Simulation summary

Calculations on the reaction AlBrI3* → AlI3* + Br* on Al-terminated Al3Ti(110) with RPBE//rev-vdW-DF2 (remark: this method puts whole depositions too far uphill) yield a ΔE of reaction with adsorbates at infinite separation of -0.74 eV.
With r2SCAN+rVV10//rev-vdW-DF2, we obtain for the reaction C6H6* → CHCHCHCHCHCH* on Ni(111) (remark: not checked against measurements) a ΔE of reaction with adsorbates at infinite separation of 0.73 eV.